{"compound": "clean silicon (100) with p(2×2) buckled dimers versus amorphous SiO2 with OH groups at a density of 4.1 nm⁻²", "system": "initial uptake of BCl3 with no inhibitor, P_prec = 10 Pa", "method": "transition-state theory on HSE06-D3(BJ)//r2SCAN+rVV10 (no better than guessing on published processes)", "remark": "r2SCAN+rVV10 missed its lab check on sticking probabilities; first steps on ideal surfaces, not a film's selectivity; one patch of a glass that a learned potential made; the limits are for a further step that takes 1 s or no time; the slab has a lower form; this approach missed its lab check on selectivity; uptake on bare Si may be too high", "lower bound of the common logarithm of the bare Si to SiO2 uptake-rate ratio at T = 600 °C": -1.1, "upper limit at 600 °C of log10(uptake rate on bare Si / uptake rate on SiO2)": 1.4}